Computed values

According to rev-vdW-DF2, the reaction Ir(EtCp)(cod)* → Ir(cyclo[C(CHCH3)CHCHCHCH])(cod)* + H* on Ir(111) precovered with 0.6 (EtCp) per nm² (1.61 nm² cell, cod: 1,5-cyclooctadiene) (remark: this method missed its lab check on clean surfaces' barriers; it binds differently on the clean surface) has a transition-state energy relative to that on the clean surface, both referenced to the gas phase of 0.30 eV.
According to r2SCAN+rVV10//rev-vdW-DF2, N2O* dissociation to NO* and N* on the PhEt-covered Ru(0001) surface (1.3 PhEt/nm²) (1.59 nm² cell, PhEt: ethylbenzene) (remark: the same calculation in rev-vdW-DF2 missed its lab check on clean surfaces' barriers; the clean surface's value is doubtful; the clean surface's cell may differ in width) has a transition-state energy relative to that on the clean surface, both referenced to the gas phase of -0.16 eV.
According to optB88-vdW//rev-vdW-DF2, the reaction Mo((CH3)3CN)2(N(CH3)2)2* → Mo((CH3)3CN)2(N(CH3)2)* + N(CH3)2* on Mo(110) precovered with 3.4 N(CH3)2 per nm² (supercell area of 1.75 nm²) (remark: the same calculation in rev-vdW-DF2 missed its lab check on clean surfaces' barriers; it binds differently on the clean surface) has a transition-state energy relative to that on the clean surface, both referenced to the gas phase of 4.22 eV.
According to rev-vdW-DF2, the reaction Rh(acac)(cod)* → Rh(cyclo[CH2CH2CHCHCH2CHCHCH])(acac)* + H* on Rh(111) precovered with 10.2 H per nm² (1.57 nm² cell, acac: acetylacetonate, cod: 1,5-cyclooctadiene) (remark: this method missed its lab check on clean surfaces' barriers; it binds differently on the clean surface) has a transition-state energy relative to that on the clean surface, both referenced to the gas phase of 0.53 eV.
At the rev-vdW-DF2 level, the reaction H2* → 2 H* on Si-terminated C54-TiSi2(111) precovered with 8.8 Si per nm² (1.36 nm² cell) (remark: this method missed its lab check on clean surfaces' barriers; DFT didn't follow the whole path; it binds differently on the clean surface) shows a transition-state energy relative to that on the clean surface, both referenced to the gas phase of 0.59 eV.
At the rev-vdW-DF2 level, the reaction Si2H6* → SiH3SiH2* + H* on Si-terminated tetragonal MoSi2(112) precovered with 4.0 N(CH3)2 per nm² (1.24 nm² cell) (remark: this method missed its lab check on clean surfaces' barriers; the barrier may be too high, as the path starts above the reactants' lowest state; the saddle is mainly another motion than the bond's breaking; it binds differently on the clean surface) shows a transition-state energy relative to that on the clean surface, both referenced to the gas phase of 0.67 eV.
At the optB88-vdW//rev-vdW-DF2 level, the reaction AlH3(N(CH3)3)* → AlH3* + N(CH3)3* on Al-terminated θ-CuAl2(001) precovered with 1.1 acac per nm² (1.83 nm² cell, acac: acetylacetonate) (remark: the same calculation in rev-vdW-DF2 missed its lab check on clean surfaces' barriers; only an estimate, as no saddle converged; the clean surface's cell may differ in width) shows a transition-state energy relative to that on the clean surface, both referenced to the gas phase of 0.25 eV.
According to optB88-vdW//rev-vdW-DF2, the reaction Al(C2H5)3* → Al(C2H5)2* + C2H5* on Al/Ni-terminated NiAl(110) precovered with 1.8 (Cp) per nm² (1.64 nm² cell) (remark: the same calculation in rev-vdW-DF2 missed its lab check on clean surfaces' barriers; only an estimate, as no saddle converged; the clean surface's cell may differ in width) has a transition-state energy relative to that on the clean surface, both referenced to the gas phase of -0.19 eV.